Simulation summary

pseudomorphic Co on V(100) / r2SCAN+rVV10 (remark: this method missed its lab check on wetting; the slab's magnetism may be an artefact; the reference is hcp Co, though this method puts fcc lower) / energy per atom to add ML 1, referenced to strain-free bulk metal (negative if wetting): -0.19 eV / per-atom energy of added monolayer 2 with the unstrained bulk metal as zero: 0.03 eV / per-atom energy of added monolayer 3 with the unstrained bulk metal as zero: -0.03 eV / γ(1 ML/substrate) − γ(bare substrate), with μ_metal = E_bulk: -0.34 J/m^2
pseudomorphic Au on Rh(100) / DFT-PBEsol (remark: the same calculation in r2SCAN+rVV10 missed its lab check on wetting) / energy per atom to add ML 1, referenced to strain-free bulk metal (negative if wetting): -0.51 eV / per-atom energy of added monolayer 2 with the unstrained bulk metal as zero: 0.05 eV / per-atom energy of added monolayer 3 with the unstrained bulk metal as zero: 0.08 eV / γ(1 ML/substrate) − γ(bare substrate), with μ_metal = E_bulk: -1.14 J/m^2 / Eb(1 ML) = (E_slab + N E_atom − EML/slab)/N: 4.24 eV / first-monolayer subsurface energy relative to the surface overlayer, per atom (negative if burial is favoured): 1.09 eV
pseudomorphic Fe on W(100) / RPBE (remark: the same calculation in r2SCAN+rVV10 missed its lab check on wetting) / energy per atom to add ML 1, referenced to strain-free bulk metal (negative if wetting): -0.61 eV / per-atom energy of added monolayer 2 with the unstrained bulk metal as zero: -0.05 eV / per-atom energy of added monolayer 3 with the unstrained bulk metal as zero: 0.08 eV / γ(1 ML/substrate) − γ(bare substrate), with μ_metal = E_bulk: -0.96 J/m^2 / Eb(1 ML) = (E_slab + N E_atom − EML/slab)/N: 4.88 eV / first-monolayer subsurface energy relative to the surface overlayer, per atom (negative if burial is favoured): 0.93 eV
fully strained (unrelaxed in-plane) epitaxial W layer on Pt(100) / RPBE (remark: the same calculation in r2SCAN+rVV10 missed its lab check on wetting) / energy per atom to add ML 1, referenced to strain-free bulk metal (negative if wetting): 0.77 eV / per-atom energy of added monolayer 2 with the unstrained bulk metal as zero: -0.01 eV / per-atom energy of added monolayer 3 with the unstrained bulk metal as zero: 0.51 eV / γ(1 ML/substrate) − γ(bare substrate), with μ_metal = E_bulk: 1.54 J/m^2 / Eb(1 ML) = (E_slab + N E_atom − EML/slab)/N: 6.89 eV / first-monolayer subsurface energy relative to the surface overlayer, per atom (negative if burial is favoured): -1.82 eV
pseudomorphic Cu on Pd(100) / r2SCAN+rVV10 (remark: this method missed its lab check on wetting; the slab's magnetism may be an artefact) / energy per atom to add ML 1, referenced to strain-free bulk metal (negative if wetting): -0.12 eV / per-atom energy of added monolayer 2 with the unstrained bulk metal as zero: 0.00 eV / per-atom energy of added monolayer 3 with the unstrained bulk metal as zero: 0.02 eV / γ(1 ML/substrate) − γ(bare substrate), with μ_metal = E_bulk: -0.26 J/m^2 / Eb(1 ML) = (E_slab + N E_atom − EML/slab)/N: 4.26 eV / first-monolayer subsurface energy relative to the surface overlayer, per atom (negative if burial is favoured): -0.12 eV
pseudomorphic Nb on Ti(0001) / RPBE (remark: the same calculation in r2SCAN+rVV10 missed its lab check on wetting; the slab's magnetism may be an artefact) / energy per atom to add ML 1, referenced to strain-free bulk metal (negative if wetting): 0.24 eV / per-atom energy of added monolayer 2 with the unstrained bulk metal as zero: 0.09 eV / per-atom energy of added monolayer 3 with the unstrained bulk metal as zero: 0.11 eV / γ(1 ML/substrate) − γ(bare substrate), with μ_metal = E_bulk: 0.50 J/m^2 / Eb(1 ML) = (E_slab + N E_atom − EML/slab)/N: 6.15 eV / first-monolayer subsurface energy relative to the surface overlayer, per atom (negative if burial is favoured): -0.08 eV
fully strained (unrelaxed in-plane) epitaxial Ta layer on Pt(110) / RPBE (remark: the same calculation in r2SCAN+rVV10 missed its lab check on wetting; the program warned about an electronic state) / energy per atom to add ML 1, referenced to strain-free bulk metal (negative if wetting): -0.66 eV / per-atom energy of added monolayer 2 with the unstrained bulk metal as zero: 0.38 eV / per-atom energy of added monolayer 3 with the unstrained bulk metal as zero: -0.08 eV / γ(1 ML/substrate) − γ(bare substrate), with μ_metal = E_bulk: -0.93 J/m^2 / Eb(1 ML) = (E_slab + N E_atom − EML/slab)/N: 8.13 eV / first-monolayer subsurface energy relative to the surface overlayer, per atom (negative if burial is favoured): -1.36 eV
pseudomorphic Ni on Ta(110) / RPBE (remark: the same calculation in r2SCAN+rVV10 missed its lab check on wetting) / energy per atom to add ML 1, referenced to strain-free bulk metal (negative if wetting): -0.43 eV / per-atom energy of added monolayer 2 with the unstrained bulk metal as zero: 0.65 eV / per-atom energy of added monolayer 3 with the unstrained bulk metal as zero: 0.33 eV / γ(1 ML/substrate) − γ(bare substrate), with μ_metal = E_bulk: -0.87 J/m^2 / Eb(1 ML) = (E_slab + N E_atom − EML/slab)/N: 4.56 eV / first-monolayer subsurface energy relative to the surface overlayer, per atom (negative if burial is favoured): 0.59 eV
fully strained (unrelaxed in-plane) epitaxial Pd layer on Mo(110) / RPBE (remark: the same calculation in r2SCAN+rVV10 missed its lab check on wetting; this method wrongly makes the bulk metal magnetic) / energy per atom to add ML 1, referenced to strain-free bulk metal (negative if wetting): -0.80 eV / per-atom energy of added monolayer 2 with the unstrained bulk metal as zero: 0.03 eV / per-atom energy of added monolayer 3 with the unstrained bulk metal as zero: 0.12 eV / γ(1 ML/substrate) − γ(bare substrate), with μ_metal = E_bulk: -1.79 J/m^2
fully strained (unrelaxed in-plane) epitaxial Zn layer on Ir(111) / DFT-PBEsol (remark: the same calculation in r2SCAN+rVV10 missed its lab check on wetting) / energy per atom to add ML 1, referenced to strain-free bulk metal (negative if wetting): -0.82 eV / per-atom energy of added monolayer 2 with the unstrained bulk metal as zero: -0.09 eV / per-atom energy of added monolayer 3 with the unstrained bulk metal as zero: -0.02 eV / γ(1 ML/substrate) − γ(bare substrate), with μ_metal = E_bulk: -2.08 J/m^2 / Eb(1 ML) = (E_slab + N E_atom − EML/slab)/N: 2.41 eV / first-monolayer subsurface energy relative to the surface overlayer, per atom (negative if burial is favoured): 0.42 eV
fully strained (unrelaxed in-plane) epitaxial Re layer on V(100) / DFT-PBEsol (remark: the same calculation in r2SCAN+rVV10 missed its lab check on wetting) / energy per atom to add ML 1, referenced to strain-free bulk metal (negative if wetting): 0.15 eV / per-atom energy of added monolayer 2 with the unstrained bulk metal as zero: 0.03 eV / per-atom energy of added monolayer 3 with the unstrained bulk metal as zero: 0.21 eV / γ(1 ML/substrate) − γ(bare substrate), with μ_metal = E_bulk: 0.28 J/m^2 / Eb(1 ML) = (E_slab + N E_atom − EML/slab)/N: 8.63 eV / first-monolayer subsurface energy relative to the surface overlayer, per atom (negative if burial is favoured): -0.72 eV
pseudomorphic Rh on V(100) / r2SCAN+rVV10 (remark: this method missed its lab check on wetting; the slab's magnetism may be an artefact) / energy per atom to add ML 1, referenced to strain-free bulk metal (negative if wetting): -1.24 eV / per-atom energy of added monolayer 2 with the unstrained bulk metal as zero: 0.82 eV / per-atom energy of added monolayer 3 with the unstrained bulk metal as zero: 0.04 eV / γ(1 ML/substrate) − γ(bare substrate), with μ_metal = E_bulk: -2.24 J/m^2 / Eb(1 ML) = (E_slab + N E_atom − EML/slab)/N: 7.03 eV / first-monolayer subsurface energy relative to the surface overlayer, per atom (negative if burial is favoured): 0.23 eV